First-principles data

| Crystal | Case | Theory | Remark | Bader charge on the attacked In atom [e] | net Bader charge on the departing O [e] |
|---|---|---|---|---|---|
| glassy In2O3 | reaction In-O + CH3OH → In-OCH3 + H-O of one molecule with one In-O bond, at one 2.23 Å bond picked for a low transition state, with the attacked In bonded to 5 O, and the leaving O to 4 In at angles of 95°, 109° and 111° to the bond, before the molecule comes | r2SCAN+rVV10 | a learned potential made the glass | 1.90 | -1.26 |